First-principles data

r²SCAN+rVV10 run on YScTe3 (C2/c) finished: calculated E_g^dir = 0.49 eV